Compound, Symmetry, Theory, Result
SrScZn17, R3m, r2SCAN meta-GGA, per-atom electron population of the occupied Sc(3d) states 2.3; band center ε_3d − E_F of occupied Sc states -1.48 eV; per-atom electron population of the occupied Zn(3d) states 10; band center ε_3d − E_F of occupied Zn states -7.76 eV
K3Tl3PbBr8, R-3m, r2SCAN+rVV10, effective mass of conduction electrons within the a–b plane 0.86 m0; electron effective mass along c 0.48 m0